Computed values

PBE0-D3(BJ)//ωB97X-D3(BJ) predicts that gaseous GaMe(OH2) (name: aqua(methyl)gallium) (remark: not checked against measurements) has an IE_v of 7.19 eV and an adiabatic ionization potential of 6.86 eV.
r2SCAN-D4//ωB97X-D3(BJ) predicts that gaseous Ba(OH) (name: hydroxobarium) (remark: not checked against measurements) has an IE_v of 4.47 eV, an adiabatic ionization potential of 4.43 eV, a vertical electron affinity EA_v of 0.51 eV, an electron affinity E(optimized neutral) − E(optimized anion) of 0.53 eV and a first VDE of the corresponding monoanion of 0.54 eV.
r2SCAN-D4//ωB97X-D3(BJ) predicts that gaseous MoEtCl (name: chloro(ethyl)molybdenum) (remark: not checked against measurements) has an IE_v of 7.94 eV, an adiabatic ionization potential of 7.61 eV, a vertical electron affinity EA_v of 0.44 eV and an electron affinity (adiabatic, anion rearranged) of 1.01 eV.
ωB97M-V//ωB97X-D3(BJ) gives gaseous SbHCl2 (name: dichlorohydridoantimony) (remark: not checked against measurements) an IE_v of 10.18 eV, an IE_ad (rearranged cation structure) of 9.07 eV, a vertical electron affinity EA_v of 0.26 eV, an electron affinity E(optimized neutral) − E(optimized anion) of 1.83 eV and a first VDE of the corresponding monoanion of 3.61 eV.
B2GP-PLYP-D3(BJ)//ωB97X-D3(BJ) gives gaseous c-C5F8 (name: octafluorocyclopentene) an IE_v of 11.61 eV, an adiabatic ionization potential of 11.08 eV and an electron affinity E(optimized neutral) − E(optimized anion) of 0.81 eV.
B2GP-PLYP-D3(BJ)//ωB97X-D3(BJ) predicts that gaseous FeBr2(CO) (name: dibromo(carbonyl)iron) (remark: not checked against measurements) has an IE_v of 9.43 eV and an adiabatic ionization potential of 9.22 eV.
r2SCAN-D4//ωB97X-D3(BJ) gives gaseous Ge(NCO)4 (name: tetrakis(isocyanato)germane) (remark: not checked against measurements) an IE_v of 10.44 eV, an adiabatic ionization potential of 10.44 eV, an electron affinity E(optimized neutral) − E(optimized anion) of 1.84 eV and a first VDE of the corresponding monoanion of 3.73 eV.
ωB97M-V//ωB97X-D3(BJ) gives gaseous GaF2(NH2) (name: amidodifluorogallium) an IE_v of 10.93 eV.
B2GP-PLYP-D3(BJ)//ωB97X-D3(BJ) predicts that gaseous TaHCl3 (name: trichlorohydridotantalum) (remark: not checked against measurements) has an IE_v of 7.62 eV, an adiabatic ionization potential of 7.26 eV, a vertical electron affinity EA_v of 1.29 eV, an electron affinity E(optimized neutral) − E(optimized anion) of 1.57 eV and a first VDE of the corresponding monoanion of 1.94 eV.
r2SCAN-D4//ωB97X-D3(BJ) predicts that gaseous GaMe(OMe)2 (name: dimethoxo(methyl)gallium) (remark: not checked against measurements) has an IE_v of 9.02 eV, an IE_ad (rearranged cation structure) of 8.41 eV, an electron affinity E(optimized neutral) − E(optimized anion) of 0.43 eV and a first VDE of the corresponding monoanion of 1.47 eV.
B2GP-PLYP-D3(BJ)//ωB97X-D3(BJ) gives gaseous MoCp2Br (name: bromobis(cyclopentadienyl)molybdenum) (remark: not checked against measurements) an IE_v of 6.32 eV, a vertical electron affinity EA_v of 0.91 eV, an electron affinity E(optimized neutral) − E(optimized anion) of 1.27 eV and a first VDE of the corresponding monoanion of 1.54 eV.
PBE0-D3(BJ)//ωB97X-D3(BJ) gives gaseous AlMe2(CF3) (name: dimethyl(trifluoromethyl)aluminium) an IE_v of 10.31 eV and an adiabatic ionization potential of 9.19 eV.